crystal	symmetry	case	functional	remark	result
ordered Zr₀.₅Ti₀.₅Si₂	F222	at p = 2.5 GPa	DFT-PBEsol	-	mean density of states in a window of roughly ±0.2 eV centred on E_F 0.358 states/eV per atom
γ′-Co₃Ti	-	biaxial ε_∥ = -1%, (110) plane	DFT-PBE	-	mean density of states in a window of roughly ±0.2 eV centred on E_F 1.209 states/eV per atom; average Fermi velocity 2.418 10⁵ m/s; largest atomic spin magnetic moment 1.000 μ_B
ReSTe	-	isolated sheet	DFT (LDA)	-	mean density of states in a window of roughly ±0.2 eV centred on E_F 0.737 states/eV per atom
Hf₂N₅Nb₂Ti	Immm	-	LDA (VWN)	-	mean density of states in a window of roughly ±0.2 eV centred on E_F 0.433 states/eV per atom
indium monosulfide	P6₃/mmc	-	DFT-PBEsol	-	mean density of states in a window of roughly ±0.2 eV centred on E_F 0.317 states/eV per atom
Ge₂NiPt	P2₁/m	biaxial ε_∥ = -1.5%, (001) plane	optB88-vdW	-	mean density of states in a window of roughly ±0.2 eV centred on E_F 0.394 states/eV per atom; strain energy E_s 4.165 meV atom⁻¹; avg. in-plane stress (+ = tension) -2.931 GPa
nickel monoaluminide	R3̄m	starting from the CuPt-type structure	DFT-PBEsol	-	mean density of states in a window of roughly ±0.2 eV centred on E_F 0.394 states/eV per atom; average Fermi velocity 6.304 10⁵ m/s
NaFeNb2O6	P4/mmm	at 10 GPa	DFT (r2SCAN)	doubtful: the cells may be in different spin or electronic states, so their differences needn't come from the stated change	mean density of states in a window of roughly ±0.2 eV centred on E_F 0.438 states/eV per atom; spin polarization P close to the Fermi level -68.30 %; largest atomic spin magnetic moment 3.275 μ_B